rhombohedral Ag8In3Sn (R3m) by optPBE-vdW => V/N 21.2 A^3/atom